ferroelectric orthorhombic HfO2, (Ti_Hf + Y_Hf) complex, charge 0, spin 1/2, about C1 symmetry, nucleus: O with 2 Hf at 2.13 to 2.25 Å, 1 Ti at 2.15 Å and 1 O at 2.25 Å, with the most spin by PBEsol on HSE06 geometries (remark: a lower, rearranged state exists; the electron may be partly the host's own) => isotropic hyperfine interaction with the oxygen-17 nucleus -36.2 MHz, ¹⁷O anisotropic HFCC A_aniso (A∥ = A_iso + 2A_aniso) -74.1 MHz, quadrupolar coupling constant χ of oxygen-17 -6.59 MHz, atomic spin population (Voronoi partitioning) 0.484 electrons
alpha-Al2O3 (space group R-3c), point defect Li_Al, charge -1, spin 1/2, about C1 symmetry, nucleus: O with 3 Al at 1.79 to 1.90 Å and 1 Li at 1.90 Å, 2.95 Å from the atom with the most spin by DD-PBE0 on HSE06 geometries => isotropic hyperfine interaction with the oxygen-17 nucleus -2.80 MHz, ¹⁷O anisotropic HFCC A_aniso (A∥ = A_iso + 2A_aniso) -3.16 MHz, quadrupolar coupling constant χ of oxygen-17 2.87 MHz, atomic spin population (Voronoi partitioning) 0.016 electrons